Task: estimate the r²SCAN, against HSE06's band edges result for P on S's site in Mg2TeS (I-42d).
Answer: EC − ED 2.72 eV, acceptor ionization energy 1.09 eV and trap depth of the deepest defect level, relative to the nearest band edge 1.09 eV